[LDA] MnFeCo4Ni2 (space group P3m1), +2% biaxial strain in the (0001) plane: magnetic moment per atom = 1.01 Bohr magnetons per atom
[PBE] hexagonal MnSe (space group P6₃/mmc), +1.5% biaxial strain parallel to (101̄0): magnetic moment per atom = 0.00 Bohr magnetons per atom
[PBE] WTiV2O8 (space group Cmmm): magnetic moment per atom = 0.28 Bohr magnetons per atom
[PBE] VNBr, two-dimensional (2D) nanosheet: magnetic moment per atom = 0.33 Bohr magnetons per atom
[PBE] cubic LuNiBi (space group F4̄3m), lattice parameters set to LuNiSb values: magnetic moment per atom = 0.00 Bohr magnetons per atom
[revTPSS] α-quartz-type FePO₄ (space group P3₁21) (remark: not the ground state): magnetic moment per atom = 0.83 Bohr magnetons per atom
[LDA] trigonal MnSnN₂ (space group P3m1), -1.5% biaxial strain parallel to (0001): magnetic moment per atom = 0.52 Bohr magnetons per atom
[rVV10] monoclinic VSnSe₄ (space group P2/m): magnetic moment per atom = 0.00 Bohr magnetons per atom
[PBE] hexagonal Mn₃Ge (space group P6₃/mmc): magnetic moment per atom = 1.21 Bohr magnetons per atom [measured: Mn3Ge (D0_22, I4/mmm): saturation moment per atom = 0.23 μB (298 K, composition Mn3.4Ge)]
[PBEsol] monoclinic Zr₂VN₃ (space group C2/m), +1% biaxial strain parallel to (001): magnetic moment per atom = 0.00 Bohr magnetons per atom
[LDA] trigonal MnZn₄S₅ (space group P3m1), +4.5% [0001]/[11̄00] shear strain: magnetic moment per atom = 0.50 Bohr magnetons per atom
[PBE] Rb2AgCrF6 (space group Fm-3m), -3% uniaxial strain along [110], other dimensions held: magnetic moment per atom = 0.30 Bohr magnetons per atom
[SCAN] cubic V₆GaPb (space group Pm3̄): magnetic moment per atom = 0.29 Bohr magnetons per atom
[LDA] CrSb (space group P63/mmc), on the lattice of CrAs: magnetic moment per atom = 0.88 Bohr magnetons per atom
[PBEsol] monoclinic PtCrO₂ (space group C2/m), +2.4% strain applied along the [001] axis: magnetic moment per atom = 0.00 Bohr magnetons per atom
[PBE] orthorhombic Sb₂AlFeO₆ (space group Pmm2) (remark: not the ground state): magnetic moment per atom = 0.50 Bohr magnetons per atom